Simulation summary

* Rh (Fm-3m), Ag on Rh's site at the 1/2⟨110⟩ 60° dislocation, Burgers vector 1/2⟨110⟩, line along ⟨110⟩, glide plane (111), one defect per 8.0 Å of line: GGA-PBEsol dNN(Ag) in the bulk 2.7 Å, Löwdin charge of Ag in the bulk 0.50 e
* silicon, complex of an interstitial chromium atom and substitutional boron, charge 0, spin 5/2, about C3v symmetry, nucleus: Si with 4 Si at 2.36 to 2.41 Å and 1 Cr at 2.79 Å, 2.79 Å from the atom with the most spin, mean of 3 alike: DD-PBE0 on HSE06 geometries ∫(ρ↑ − ρ↓) dV over the atom's Voronoi cell 0.063 electrons
* cleavage of the SiF(NH2)2–F bond in gas-phase SiF2(NH2)2: ωB97M-V//ωB97X-D3(BJ) (remark: not checked against measurements) BDE at 0 K 7.11 eV
* reaction of HCl with GeH2(OH)(GeH3) in water to give H2O and GeH2Cl(GeH3), 1 molar in pure water, molecules treated as undissociated, explicit solvent omitted: DLPNO-CCSD(T)/CBS//B3LYP-D4 plus ωB97M-V/SMD solvation (remark: checked against only a few measurements) free-energy change ΔG from reactants to products at 25 °C -54.1 kJ mol⁻¹